Compound & Symmetry & System & Theory & Remark & Result \\
\hline
Sr$_{4}$TeSe$_{3}$ & No. 166 & - & DFT-PBEsol & without LO-TO splitting & highest Γ-point phonon frequency 184 cm-1 \\
Y$_{2}$Hf$_{2}$GeSi & No. 99 & keeping the Y$_{2}$Ti$_{2}$GeSi lattice & DFT (LDA) & - & density of states within about 0.2 eV of the Fermi energy 0.868 states/eV per atom \\